Simulation summary

Crystal; Symmetry; System; Method; Result
MgCoSn2; Cmcm, orthorhombic; keeping the MgIrSn2 lattice; DFT-LDA; density of states within about 0.2 eV of the Fermi level 0.456 states/eV per atom
RhCo2CuAl4; R-3m, rhombohedral; -; GGA-PBEsol; density of states within about 0.2 eV of the Fermi level 0.587 states/eV per atom
Pt3Ga2; P-3m1, trigonal; -; GGA-PBEsol; density of states within about 0.2 eV of the Fermi level 0.432 states/eV per atom
Hf3CrAl2C2; P3m1; on the lattice of Ti3CrAl2C2; GGA-PBEsol; density of states within about 0.2 eV of the Fermi level 0.391 states/eV per atom
AlGa; R-3m, rhombohedral; (0001)-plane biaxial strain: -1.5%, cell clamped out of plane; HSE; "density of states within about 0.2 eV of the Fermi level 0.328 states/eV per atom; mean Fermi velocity 16.32 10⁵ m/s"
kotulskite (PdTe); P63/mmc; +3.38% shear strain between [0001] and [1-100]; mBEEF; "density of states within about 0.2 eV of the Fermi level 0.497 states/eV per atom; mean Fermi velocity 6.043 10⁵ m/s"
Pd3TeSe5; R3, rhombohedral; -; LAK; density of states within about 0.2 eV of the Fermi level 0.383 states/eV per atom
Zr3O; R-3c, rhombohedral; under uniaxial strain of +0.75% in the [11-20] direction; SCAN+rVV10; density of states within about 0.2 eV of the Fermi level 0.394 states/eV per atom